At the r²SCAN level, an O atom (bonded to 1 Ga and 2 Zn; 2.91 Å from the defect) at an O vacancy holding two H (charge +2; as one H on metal and a hydroxyl; the missing O was bonded to 1 Ga and 3 Zn; nearest metals Ga at 1.8 Å, Zn at 1.9 Å, Zn at 2.5 Å, Ga at 3.2 Å and Zn at 3.2 Å) in amorphous gallium zinc oxide with an atomic Ga:Zn ratio of 1:5 (remark: such values missed their lab check; a learned potential made the glass) shows a ¹⁷O quadrupole coupling C_Q (eQV_zz/h) of 3.60 MHz and a ηQ of 0.35.
At the r²SCAN level, an O atom (bonded to 3 Ga; 2.65 Å from the defect) at an O vacancy holding two H (charge +2; as one H on metal and a hydroxyl; the missing O was bonded to 3 Ga; nearest metals Ga at 1.8 Å, Ga at 1.9 Å, Ga at 2.3 Å, Ga at 3.0 Å and Ga at 3.7 Å) in amorphous form of Ga2O3 (remark: such values missed their lab check; a learned potential made the glass) shows a ¹⁷O quadrupole coupling C_Q (eQV_zz/h) of 6.89 MHz and a ηQ of 0.29.
According to LAK on r2SCAN geometries, an O atom (bonded to 2 Ga and 1 Zn; 3.32 Å from the defect) at an O vacancy (charge +2; the missing O was bonded to 3 Ga; nearest metals Ga at 1.8 Å, Ga at 2.4 Å, Ga at 2.6 Å, Ga at 2.9 Å and Ga at 3.3 Å) in amorphous gallium zinc oxide with an atomic Ga:Zn ratio of 5:1 (remark: such values missed their lab check; a learned potential made the glass; includes a lasting rearrangement of the glass) has a ¹⁷O quadrupole coupling C_Q (eQV_zz/h) of 4.26 MHz.
At the HSE06 on r2SCAN geometries level, an O atom (bonded to 2 In and 2 Zn; 3.81 Å from the defect) at an O vacancy holding one H (charge +1; as H on metal; the missing O was bonded to 3 In; nearest metals In at 1.9 Å, In at 2.3 Å, In at 2.6 Å, Zn at 3.3 Å and Zn at 3.3 Å) in amorphous indium zinc oxide with an atomic In:Zn ratio of 1:1 (remark: such values missed their lab check; a learned potential made the glass; includes a lasting rearrangement of the glass) shows a ¹⁷O quadrupole coupling C_Q (eQV_zz/h) of -1.38 MHz.